DFT results

EAM (force field) predicts that CoFe2Pd5 (space group P4/mmm) (biaxially strained by +1.5% in the (100) plane, cell otherwise fixed) has a strain-induced change in total energy of 8.053 meV atom⁻¹ and an avg. in-plane stress (+ = tension) of 6.081 GPa.